{"formula": "adsorbate-free Mo (110) facet", "case": "Si atom (bonded to 4 Mo of the surface) of reacted SiH2I2 (split into Si (on Mo), 2 × H (on Mo) and 2 × I (on Mo)), adsorbate coverage of 0.89 per nm²", "xc": "r2SCAN+rVV10", "remark": "other products may be lower", "shortest bond length Si-Mo (to the surface) [Å]": 2.43, "longest bond length Si-Mo (to the surface) [Å]": 2.81, "height above the adsorbate-free surface's top heavy atom [Å]": 1.9}